compound; symmetry; case; functional; remark; highest stable charge state [e]
GaP; -; ruthenium at the gallium position (RuGa); HSE06; -; 1
4H-SiC; P63mc; interstitial W; DD-RSH-CAM; "a lower state may be missing; a charge may not be stable; this method missed its lab check"; 4